{"compound": "dmitryivanovite (Al2CaO4)", "system": "temperature: 300", "method": "Boltzmann equation in r2SCAN", "average phonon broadening relative to mode frequency at room temperature from the BTE with the r2SCAN functional [%]": 2.08, "wave-like tunneling fraction of the lattice thermal conductivity at room temperature from the Boltzmann transport equation with r2SCAN [%]": 31.61}
{"compound": "oP10-CrB4", "method": "DFT-r2SCAN", "electrical resistivity at 300 K [μΩ-cm]": 16}